DFT results

1. tetragonal Co1 Fe1 Ni5 Pt1 (space group P4/mmm): DFT-r2SCAN lowest optical phonon at the zone centre (negative if imaginary) 119.1 cm⁻¹